DFT results

| compound | symmetry | system | theory | remark | result |
|---|---|---|---|---|---|
| P(OEt)3 adsorbed on α-cristobalite SiO2(101) with 4.9 single silanols per nm² | - | coverage 0.61 × 10¹⁴ cm⁻², molecular state | r2SCAN+rVV10 | - | shortest H-bond distance r(H···O), surface-donated 1.71 Å; largest Δr(C–O) upon adsorption 0.020 Å; largest Δr(P–O) upon adsorption 0.011 Å |
| one copper atom replacing a host atom 2.0 Å beneath the (111) face of ferromagnetic nickel | - | - | rev-vdW-DF2 | - | Δz of Cu from the topmost clean-surface atoms (positive outward) -2.00 Å; off-center displacement of Cu 0.01 Å; shortest Cu–Ni distance 2.47 Å; Bader net atomic charge Q(Cu) 0.06 e; change in the slab's magnetic moment -1.0 μB; max. host atom displacement 0.02 Å |
| Si-Ge bond breaking by HF(aq) in SiGe modeled as a SiH2F-GeH3 cluster | - | with 3 extra explicit water molecules and 1 M etchant, via an associative route | ωB97M-V/C-PCM//B3LYP-D4 | this method missed its lab check | Gibbs energy change ΔG for forming the prereaction complex from the separated reactants at 25 °C 32.2 kJ mol⁻¹; ΔG at 25 °C from the separated reactants to the first transition state (Si–F bond formation with hydrogen transfer) 41.7 kJ mol⁻¹; ΔG of the first intermediate (adduct) vs. separated reactants at 25 °C 41.7 kJ mol⁻¹; ΔG_TS2 relative to the free reactants (Si-Ge breaking, T = 25 °C) 83.1 kJ mol⁻¹; Gibbs free energy of the second intermediate (bond cleaved, new group on the central atom) relative to the separated reactants at 25 °C 58.4 kJ mol⁻¹; Gibbs free energy of TS3 (2 H transfers) relative to the separated reactants at 25 °C 66.3 kJ mol⁻¹ |
| gaseous NBr2 | - | name: nitrogen dibromide | PBE0-D3(BJ)//ωB97X-D3(BJ) | not checked against measurements | ionization energy without geometry relaxation 9.79 eV; adiabatic ionisation energy 9.62 eV; electron affinity at the fixed neutral geometry 1.72 eV; adiabatic EA with the anion optimized to a complex of weakly interacting fragments 2.27 eV; vertical detachment energy of the anion (weakly bound fragments) 3.89 eV |
| amorphous 4:2:3 indium-gallium-zinc oxide | - | In atom (bonded to 6 O; 2.65 Å from the defect) at an O vacancy (charge +2; the missing O was bonded to 2 In, 1 Ga and 1 Zn; nearest metals Zn at 2.0 Å, In at 2.2 Å, Ga at 2.3 Å, In at 2.6 Å and Zn at 3.1 Å) | LAK on r2SCAN geometries | such values missed their lab check, which had only other elements; a learned potential made the glass | C_Q(¹¹⁵In) 135 MHz |
| β-Ga2O3 | - | fluorine-carbon pair (F_O–C_O), most favourable atomic arrangement for each defect charge | DD-r2SCAN | its two charges lie on unlike sites or axes; not checked against measurements | (−1/+1) level relative to the valence band maximum 3.88 eV; pressure coefficient of ε(+1/-1) − E_V 15 meV/GPa; d[E_C − ε(+1/-1)]/dP 30 meV/GPa |
| aqueous-phase ligand substitution step [Co(NH3)(H2O)5]²⁺ + NH3 ⇄ [Co(NH3)2(H2O)4]²⁺ + H2O | - | - | ωB97M-V/SMD//B3LYP-D4 with no outer waters | this method missed its lab check; the method's mean absolute error on like measurements is 8.1 log units | log10 of the association constant at 25 °C 3.8; standard Gibbs energy of reaction (Δ_rG°) at 25 °C -22.0 kJ mol⁻¹ |
| fluorinated monoclinic HfO2 (001) surface with 7.6 F in bridging sites per nm², after 0.9 HF per nm² adsorbed | - | surface area of 1.05 nm² per cell | r2SCAN+rVV10 | from a provisional projection; the starting surface has a lower form | mean back-bond ICOHP before the modification step for surface hafnium that takes up 1 added F (only bonds to fluorine and oxygen that remain intact) -5.07 eV; modified-surface average ICOHP of uncleaved back bonds to fluorine and oxygen, for surface hafnium bound to 1 of the introduced fluorine atoms -4.16 eV |
| amorphous SiO2 with one OH group to six Si (modelled as Si36O75H6) | - | one Xe atom, at one cell's bottleneck, centred 1.1 Å from the nearest atom of the undisturbed glass, closest contact Xe to H 2.69 Å | rev-vdW-DF2 on r2SCAN+rVV10 geometries | not checked against measurements; the glass is a bond-switching model | E_a for permeation (highest transition state on the easiest route through the glass vs. the free gas) 1.37 eV; energy barrier for diffusion along the easiest path through the glass (highest point minus lowest-energy site) 1.36 eV |
| amorphous 1:3:2 indium-gallium-zinc oxide | - | O atom (neighbours Ga at 1.87 Å (which has 4 O), In at 2.08 Å (5 O), In at 2.48 Å (6 O)), quenched structure 1, no defects, broadening of 1 eV, energy axis shifted so the ZnO peak matches experiment | r2SCAN with half a core hole | not checked against measurements; a learned potential made the glass | absolute height of the 1st of 3 peaks in the oxygen K-edge absorption spectrum 1.05 Mb; oxygen K-edge photoabsorption cross section at peak 2 of 3 0.94 Mb; photoabsorption cross-section σ at the 3rd of 3 O K-edge peaks 0.76 Mb |
| Zn/O co-substituted wurtzite AlN (8.33% of cation sites Zn, 8.33% of anion sites O) | - | σ = 0, Al44Zn4N44O4 SQS (one configuration), lowest path found for P reversal of 48 f.u., no constraint on the path | HSE06 on r2SCAN+rVV10 geometries | - | computed band gap E_g (at the transition state) 4.6 eV |
| NiSi2 | Fm-3m | vanadium (V, which isn't a vacancy) on Ni's site | r²SCAN | not checked against measurements | isotropic elastic dipole (positive for lattice expansion) 5.2 eV |